Calculated properties

formula & symmetry & system & functional & remark & result \\
\hline
amorphous In-Ga-Zn oxide (In:Ga:Zn = 1:3:2) & - & O atom (of a hydroxyl; neighbours Ga at 1.95 Å (which has 4 O), Zn at 2.00 Å (5 O), Zn at 2.22 Å (4 O); H at 1.003 Å; 1.0 Å from the defect) at interstitial H (charge +1; as a hydroxyl; nearest metals Ga at 2.3 Å, Zn at 2.4 Å, Zn at 2.5 Å, Zn at 2.7 Å and Ga at 2.9 Å), 1 eV broadening, energy scale calibrated to ZnO's measured peak & r²SCAN with a full core hole & such values missed their lab check; a learned potential made the glass; includes a lasting rearrangement of the glass & onset of the O K-edge absorption (where the cross-section reaches 0.25 Mb) 534.04 eV; centroid of the O K-edge absorption (over 528 to 548 eV) 539.85 eV; peak energy of the O K-edge absorption (1st of 3 peaks) 536.1 eV; peak energy of the O K-edge absorption (2nd of 3 peaks) 539.8 eV; peak energy of the O K-edge absorption (3rd of 3 peaks) 546.5 eV \\
amorphous multicomponent oxide with In, Ga and Zn cations in a mole ratio of 3:1:1 & - & Ga atom (bonded to 4 O; 3.90 Å from the defect) at an O vacancy holding one H (charge +1; as H on metal; the missing O was bonded to 4 In; nearest metals In at 2.1 Å, In at 2.2 Å, In at 2.6 Å, In at 2.6 Å and In at 3.7 Å) & LAK on r²SCAN geometries & such values missed their lab check; a learned potential made the glass; the sign means little, as η is near 1 & quadrupole coupling C_Q of ⁷¹Ga -24.8 MHz \\
Ni(Me-amd)2 adsorbed on Al/Ni-terminated NiAl(110) precovered with 12.2 Al per nm² & - & 1.64 nm² cell, Me-amd: N,N'-dimethylacetamidinate & rev-vdW-DF2 & this method missed its lab check on clean surfaces; the surface itself rearranges; an adsorbed state may be short-lived & adsorption energy (negative if bound) -4.80 eV; change in adsorption energy from the clean surface (positive if weaker) -1.47 eV \\
antipolar Pbca-ZrO$_{2}$ with 12.5% of the host cations replaced by lanthanum and 3.12% of the oxygen sites left vacant to compensate & - & Zr$_{28}$La$_{4}$O$_{62}$ SQS supercell, one configuration, matched to the polar phase's (001) plane at +2% biaxial strain, own lowest-energy orientation & HSE06 on r²SCAN+rVV10 geometries & not checked against measurements & calculated band gap (counting any defect levels) 5.3 eV \\
Ga$_{2}$SSe$_{2}$ monolayer, α-In$_{2}$Se$_{3}$ structure, selenium-gallium-sulfur-gallium-selenium from the bottom & - & in a form with both metals fourfold, on the polar form's lattice & r2SCAN & not checked against measurements & energy relative to the polar form -3.70 meV per 5-atom cell \\
CuAu-I ordered InGaAs2 & P-4m2 & Si on Ga's site next to a vacancy of As, In and Ga in alternate (001) planes (the real alloy is mostly random), charge 0, atom: As with 1 Si at 2.47 Å, 1 Ga at 2.49 Å and 2 In at 2.63 to 2.64 Å, 2.5 Å from the defect & HSE06 ΔSCF on r²SCAN geometries & such values missed their lab check; one k-point can split like atoms by about 0.3 eV & core-level As 3d binding-energy shift (relative to the perfect crystal) 0.04 eV \\
clean (111) facet of bixbyite-structured Y$_{2}$O$_{3}$ & - & surface O atom (bonded to H and 3 Y; 0.2 Å above the adsorbate-free surface's top heavy atom) beside reacted hexafluoroacetylacetone (enol) (split into C5HF6O2 (on Y) and H (on O)), areal coverage of 0.52 per square nanometer & r²SCAN on r²SCAN+rVV10 geometries & other products may be lower & Bader charge of O (ground state) -1.41 e; Bader charge of O (with the core hole, counting its charge) -0.86 e \\
monoclinic zirconium(IV) oxide & P2$_{1}$/c & F interstitial adjacent to Cl incorporated on the O sublattice, -1 charge state, spin-1/2, at the O site with 3 Zr neighbors at an average distance of 2.09 Å, near-C1 symmetry & r²SCAN on HSE06 geometries & - & net spin on all the Cl atoms 0.01 electrons; net spin on all the F atoms 0.01 electrons; net spin on all the O atoms 0.26 electrons; net spin on all the Zr atoms 0.71 electrons \\
cubic Zn$_{4}$SeS$_{3}$ & P$\bar{4}$3m & Ir incorporated on the Zn sublattice, alloy with ordered site occupancies & HSE06 & - & emission width at 300 K (electron capture at charge +1) 0.35 eV \\
the aqueous cleavage of the Si-O bond of Si(OSiH3)F2-OSiH3 (a cluster model of SiO2) by H3PO4 & - & 2 further explicit waters, etchant at 1 mol/L, associative path & ωB97M-V/SMD//B3LYP-D4 & this method missed its lab check; the change with temperature is unreliable & Gibbs energy barrier at 80 °C (largest rise from the reactants or any minimum reached first) 69.9 kJ/mol; log10 of the Eyring rate per bond in s⁻¹ (80 °C, 1 mol/L of etchant) 2.5; Gibbs energy barrier at 160 °C (largest rise from the reactants or any minimum reached first) 85.3 kJ/mol; log10 of the Eyring rate per bond in s⁻¹ (160 °C, 1 mol/L of etchant) 2.7 \\
SnSSe on ZrSe$_{2}$ with the Se plane at the interface (Se-Sn-S upward), AbC AbC stacking & - & stacking notation starts at the bottom, capitals mark anions, common in-plane lattice imposed on the layers & HSE06 on r²SCAN+rVV10 geometries & not checked against measurements & valence band maximum relative to the vacuum above (at Γ) -6.434 eV; share of the valence band maximum on layer 1 from the bottom 99 %; share of the valence band maximum on layer 2 from the bottom 1 %; conduction band minimum relative to the vacuum above (at M) -5.419 eV; share of the conduction band minimum on layer 1 from the bottom 75 %; share of the conduction band minimum on layer 2 from the bottom 25 % \\
pristine (001) facet of m-HfO$_{2}$ & - & surface Hf atom (bonded to 6 O, and to N of the adsorbate; 0.6 Å below the adsorbate-free surface's top heavy atom) beside intact adsorbed HfCp(NMe2)3, areal coverage of 0.95 per square nanometer & r²SCAN+rVV10 & the surface is metastable, as it has a lower form; partly dissociated, with a bond stretched by over 18%; a bond of the surface opens & shortest bond length Hf-O 2.08 Å; longest bond length Hf-O 2.72 Å; bond length Hf-N (to the adsorbate) 2.22 Å \\
dissociative step Si$_{2}$H$_{6}$* → 2 SiH$_{3}$* on the Si-terminated NiSi$_{2}$(111) slab precovered to 15.6 Ni nm⁻² & - & simulation cell of 1.15 nm² in the surface plane & RPBE//rev-vdW-DF2 & the surface itself rearranges & reverse activation barrier from the separately adsorbed products 1.37 eV; energy of the transition state relative to the gas-phase reactant -1.08 eV \\
clean (110) face of InP & - & reaction CBr4(g) → CBr3* + Br* (dissociative adsorption; CBr3 goes to the P atom and Br to the In atom) at two top atoms that face each other across a trough (bare In and bare P), 1.47 nm² slab cell & HSE06-D3(BJ)//r²SCAN+rVV10 & r2SCAN+rVV10 missed its lab check on barriers & activation barrier (largest rise from a minimum to a saddle) 0.71 eV; transition-state energy (relative to the separated reactants) -0.16 eV; overall barrier (largest rise from any state to a later one) 0.71 eV \\
amorphous In2O3 & - & O atom (bonded to 3 In; 2.82 Å from the defect) at interstitial H (charge -1; as a hydroxyl; nearest metals In at 2.5 Å, In at 2.6 Å, In at 2.8 Å, In at 2.8 Å and In at 3.0 Å) & HSE06 on r²SCAN geometries & such values missed their lab check; a learned potential made the glass; it may ionize in a larger cell; metals trap two of the electrons, and in HSE06 such forms are almost never as stable as charge +1; includes a lasting rearrangement of the glass & quadrupole coupling C_Q of ¹⁷O 3.72 MHz \\
regular Si-Si bond near the SiO$_{2}$/relaxed Si$_{0.5}$Ge$_{0.5}$(001) interface & - & 0.7 Å into the Si0.5Ge0.5 from interface 2, total charge 0, reaction: Si-Si + H2 → Si-H + H-Si & HISS & one path at one site in one model; not checked against measurements & forward barrier 2.26 eV; reverse barrier 1.34 eV; reaction energy (final less initial state) 0.93 eV \\
O transfer from adsorbed MoOCl to the Mo/Si-terminated tetragonal MoSi$_{2}$(110) surface to give MoCl* and O* & - & - & harmonic transition-state theory on rev-vdW-DF2 & this method missed its lab check on barriers; the saddle has no imaginary mode on a rigid slab & log10 of the forward rate constant in s⁻¹ (200 °C) -1.4; log10 of the forward rate constant in s⁻¹ (300 °C) 1.1; log10 of the forward rate constant in s⁻¹ (400 °C) 2.8; log10 of the backward rate constant in s⁻¹ (300 °C, per site at unit coverages) 7.2 \\
α-Al2O3 & R-3c & Ru on Al's site, charge 0, spin 1/2, about C3 symmetry, nucleus: O with 3 Al at 1.82 to 1.96 Å and 1 Ru at 2.01 Å, 2.01 Å from the atom with the most spin, mean of 3 alike & HSE06 & - & principal ¹⁷O hyperfine value (smallest in size) 1.35 MHz; principal ¹⁷O hyperfine value (middle in size) 3.21 MHz; principal ¹⁷O hyperfine value (largest in size) -13.2 MHz; core-polarization part of the isotropic ¹⁷O hyperfine coupling 2.57 MHz \\
HCHO(ads) → HCO(ads) + H(ads) on Ir(111) at a CO precoverage of 7.8 nm⁻² & - & simulation cell of 1.03 nm² in the surface plane & harmonic transition-state theory on optB88-vdW//rev-vdW-DF2 & the same calculation in rev-vdW-DF2 missed its lab check on clean surfaces' barriers; the layer rearranges into a higher form than its reference, and a lower one may exist; the saddle is mainly another motion than the bond's breaking & log10 of the forward rate constant in s⁻¹ (200 °C) 10.8; log10 of the forward rate constant in s⁻¹ (300 °C) 11.1; log10 of the forward rate constant in s⁻¹ (400 °C) 11.3; log10 of the backward rate constant in s⁻¹ (300 °C, per site at unit coverages) 5.9 \\
IrF$_{6}$/IrAl(110) adsorption system (Al/Ir-terminated, 3.9 C$_{2}$H$_{5}$/nm² preadsorbed) & - & simulation cell of 1.02 nm² in the surface plane & rev-vdW-DF2 & this method missed its lab check on clean surfaces & adsorption energy (negative if bound) -4.78 eV \\
a-As$_{2}$Se$_{3}$ & - & reaction As-Se + HCl → As-Cl + H-Se of one molecule with one As-Se bond, 3-bond average, typical sites & rev-vdW-DF2 on r²SCAN+rVV10 geometries & barely checked against measurements; a learned potential made the glass; probably about 0.2 eV too low, to judge by coupled cluster on molecules; many such bonds gave no path; at some sites a higher saddle may lie on the way & activation barrier (from the molecule's lowest state beside the bond) 0.43 eV \\
rhombohedral perovskite lanthanum aluminium oxide & - & Sr incorporated on the La sublattice adjacent to Hf incorporated on the Al sublattice, energetically preferred configuration in each charge state & HSE06 & rough, as the host's stress is far from linear; not checked against measurements & relaxation volume (charge +2, Fermi level at the valence band top) 17.8 Å³; relaxation volume (charge +2, Fermi level at the conduction band bottom) 14.8 Å³ \\
bare β-Si$_{3}$N$_{4}$ (10$\bar{1}$0) surface & - & O atom (bonded to C, and to Si of the surface) of intact adsorbed acetic acid, areal coverage of 0.76 per square nanometer & r²SCAN ΔSCF on r²SCAN+rVV10 geometries & not checked against measurements; at best metastable, as a reacted form is lower; a bond of the surface opens & core-level O 1s binding-energy shift (relative to O bonded to C in gaseous AcOH) -1.31 eV; initial-state part of the O 1s shift (relative to O bonded to C in gaseous AcOH) 0.70 eV; final-state (screening) part of the O 1s shift (relative to O bonded to C in gaseous AcOH) -2.01 eV \\
otherwise clean InN(10-10) & - & reaction H2(g) + CH3* → H* + CH4(g) (exchange with a surface group; the molecule's H atom bonds to the surface group's C atom, and the rest of the molecule stays on the surface) at a surface In atom, a neighbouring N bears H, 1.61 nm² cell & r²SCAN+rVV10 & not checked against measurements & activation barrier (from the adsorbed state) 1.05 eV; transition-state energy (relative to the separated reactants) 0.90 eV; reverse barrier (from the adsorbed products) 1.15 eV; overall barrier (largest rise from any state to a later one, desorption included) 1.05 eV \\